Simulation summary

formula & space group & method & VBM spin splitting (r2SCAN) [meV] & r2SCAN k-linear spin-splitting coefficient at the VBM [eV Å] & Rashba character of the spin texture around the valence band maximum in r²SCAN [%] & conduction-band-edge spin splitting calculated with r²SCAN [meV] & r2SCAN k-linear spin-splitting coefficient at the CBM [eV Å] \\
\hline
rhombohedral HgGa$_{4}$As$_{4}$S & R3m & r2SCAN with spin-orbit coupling & 0.000 & 0.06 & 0.00 & 0.000 & 0.31 \\